Simulation summary

Al2 C3 Nb5 (R-3m) | PET-OMAD-S (machine-learned potential) | incompressibility: 172 GPa
Al1 Ga2 N1 P2 (Imm2) | PET-OMat-S (machine-learned potential) | incompressibility: 97 GPa
As1 Br1 Cd2 (R3m) | PET-OMat-S+D3(BJ) (machine-learned potential) (remark: doubtful: the cell is unstable against strain in DFT) | incompressibility: 28 GPa
Cd1 S1 (P6_3mc), constrained to the CdSe lattice | PBEsol | incompressibility: 32 GPa [experiment: unstrained Cd1 S1 (wurtzite, P63mc): bulk modulus 62 GPa (298 K)]
HfSi3C4 (P3m1) | SevenNet-0 (machine-learned potential) | incompressibility: 206 GPa
C2 Nb1 Si1 (P-4m2) | PBE | incompressibility: 186 GPa
ordered Cd0.5Zn0.5Se0.5Te0.25S0.25 (P3m1) | PET-MAD-S 1.6 (machine-learned potential) | incompressibility: 52 GPa
As1 Ca1 Cl1 Sr1 (Pmmm) | rev-vdW-DF2 | incompressibility: 39 GPa
Ag1 N1 Na2 (P4/mmm) | PET-OMat-S (machine-learned potential) | incompressibility: 32 GPa
Au3CuSn4 (P-3m1) | PBE | incompressibility: 75 GPa
Co3 Fe1 Ni3 Pt1 (P-4m2) | MACE-MPA-0 (machine-learned potential) | incompressibility: 203 GPa
fluorite-type PtAl2 | PET-MAD-S 1.6 (machine-learned potential) | incompressibility: 126 GPa
ordered Sn0.125Si0.875 (P-4m2) | GFN1-xTB (tight binding) | incompressibility: 81 GPa
H1 I1 K1 Na1 (P4mm) | PBE | incompressibility: 12 GPa
ordered Sn0.25Ge0.75Se0.25Te0.75 (Cm) | SevenNet-0 (machine-learned potential) | incompressibility: 30 GPa
ordered W0.25Mo0.75S2 (Pmm2) | PET-MAD-S 1.6+D3(BJ) (machine-learned potential) | incompressibility: 63 GPa